Computed values

- RuOF<sub>4</sub> on B-precovered Ru(0001) (23.6 B/nm²), periodic surface cell of 1.02 square nanometres: optB88-vdW//rev-vdW-DF2 (remark: the same calculation in rev-vdW-DF2 missed its lab check on clean surfaces; it may split as it lands; the layer has a lower arrangement that the search missed; the search may have missed a lower arrangement of the layer) E<sub>ads</sub> (negative if bound) -4.88 eV